low-density non-crystalline InGaZnO$_{4}$ (mass density 4.75 g/cm³), O atom (bonded to 2 Ga and 1 Zn; 3.79 Å from the defect) at interstitial H (charge -1; as a hydroxyl; nearest metals Zn at 2.5 Å, In at 2.8 Å, Ga at 2.9 Å, In at 2.9 Å and Ga at 3.5 Å) | DFT (r2SCAN) (remark: not checked against measurements; a learned potential made the glass; it may ionize in a larger cell; metals trap two of the electrons, and in HSE06 such forms are almost never as stable as charge +1; includes a lasting rearrangement of the glass; without the cell's charged background, about 0.2 eV higher per unit of positive charge; with the core hole its sign may differ) | initial-state O 1s core-level shift (CLS) from the mean O binding energy in the defect-free film 0.20 eV | initial-state chemical shift of the O 1s XPS binding energy from the same atom's defect-free value 0.14 eV